Simulation summary

| Formula | Case | Method | Remark | Removal energy at the easiest site found, with any ligands taken from the surface [eV] |
|---|---|---|---|---|
| (111) surface of CoSi2, terminated by a Si-Co-Si trilayer and initially bare, after adsorbing 16.4 Br per square nanometre | removal of one surface atom as SiBr4(g), surface area of 1.10 nm² per cell | rev-vdW-DF2//r²SCAN+rVV10 | not checked against measurements; a rebuilt layer, which a real surface needn't reach; an upper bound; r2SCAN+rVV10's magnetism here may be an artefact | 0.50 |
| initially bare Ge(100), with buckled dimers (p(2×2)), after adsorbing 9.4 N per nm² | removal of one surface atom as Ge(g), 1.28 nm² cell | RPBE//r²SCAN+rVV10 | not checked against measurements; a rebuilt layer, which a real surface needn't reach; an upper bound | 4.91 |
| clean InP(110) surface after uptake of 20.4 F atoms/nm² | removal of one surface atom as InF3(g), surface area of 1.47 nm² per cell | RPBE//r²SCAN+rVV10 | not checked against measurements; a rebuilt layer, which a real surface needn't reach; an upper bound | 1.66 |
| C54-type TiSi2(001), clean and reconstructed, after Br adsorption at 15.3 nm⁻² | removal of one surface atom as Ti(g), surface area of 1.57 nm² per cell | r²SCAN+rVV10 | not checked against measurements; a lower structure may exist; a rebuilt layer, which a real surface needn't reach; an upper bound; r2SCAN+rVV10's magnetism here may be an artefact | 6.94 |
| fluorinated monoclinic HfO2(001), with 7.6 bridging F per nm², after replacing 1.9 O per nm² by 2 F each | removal of one surface atom as HfF4(g), 1.05 nm² cell | RPBE//r²SCAN+rVV10 | not checked against measurements; a rebuilt layer, which a real surface needn't reach; an upper bound; the starting surface has a lower form | 2.28 |
| Ir(100) surface carrying 10.2 adsorbed bromine atoms per nm², with no termination before adsorption | removal of one surface atom as IrBr3(g), surface area of 1.18 nm² per cell | rev-vdW-DF2//r²SCAN+rVV10 | not checked against measurements; an upper bound | 3.42 |
| initially unpassivated 4H-SiC(11-20) with 14.9 nm⁻² adsorbed F | removal of one surface atom as SiF4(g), surface area of 1.07 nm² per cell | HSE06//r²SCAN+rVV10 | not checked against measurements; a rebuilt layer, which a real surface needn't reach; an upper bound | 1.17 |
| diamond(100)-(2×1), with one H on each dimer atom, after replacing 4.0 H per nm² by F | removal of one surface atom as CF2(g), 1.01 nm² cell | rev-vdW-DF2//r²SCAN+rVV10 | not checked against measurements; an upper bound | 8.66 |
| initially bare amorphous Al2O3, after adsorbing 9.9 HBr per nm² | removal of one surface atom as AlBr3(g), 1.11 nm² cell | r²SCAN+rVV10 | not checked against measurements; a rebuilt layer, which a real surface needn't reach; an upper bound; one patch of a glass that a learned potential made | 1.77 |
| Au(111) surface carrying 3.4 adsorbed oxygen atoms per nm², with no termination before adsorption | removal of one surface atom as AuO(g), surface area of 0.87 nm² per cell | r²SCAN+rVV10 | not checked against measurements; a rebuilt layer, which a real surface needn't reach; an upper bound | 4.61 |
| hydroxylated monoclinic ZrO2(001), with 7.5 bridging OH per nm², after replacing 5.6 OH per nm² by Cl | removal of one surface atom as ZrCl4(g), 1.07 nm² cell | rev-vdW-DF2//r²SCAN+rVV10 | not checked against measurements; an upper bound | 3.24 |
| clean GaN(10-10) surface after uptake of 4.1 Cl atoms/nm² | removal of one surface atom as GaCl3(g), surface area of 0.99 nm² per cell | r²SCAN+rVV10 | not checked against measurements; an upper bound | 5.90 |
| initially bare hexagonal La2O3(0001), after adsorbing 5.8 HF per nm² | removal of one surface atom as LaF3(g), 1.20 nm² cell | rev-vdW-DF2//r²SCAN+rVV10 | not checked against measurements; a rebuilt layer, which a real surface needn't reach; an upper bound | 7.51 |
| HCl-covered Si(111)-(2×2) adatom–rest-atom reconstruction (2.0 HCl per nm², starting from the bare surface) | removal of one surface atom as SiCl(g), surface area of 1.53 nm² per cell | r²SCAN+rVV10 | not checked against measurements; a rebuilt layer, which a real surface needn't reach; an upper bound | 4.66 |
| initially bare rutile GeO2(110), after replacing 3.7 O per nm² by 2 Cl each | removal of one surface atom as GeCl4(g), 1.07 nm² cell | rev-vdW-DF2//r²SCAN+rVV10 | not checked against measurements; an upper bound; sensitive to the slab's thickness | 1.07 |
| rearranged model of OH-containing a-Ta2O5 with HCl adsorbed at an areal density of 6.3 nm⁻² | removal of one surface atom as TaCl5(g), surface area of 1.27 nm² per cell | rev-vdW-DF2//r²SCAN+rVV10 | not checked against measurements; a rebuilt layer, which a real surface needn't reach; an upper bound; one patch of a glass that a learned potential made; the starting surface has a lower form | 3.30 |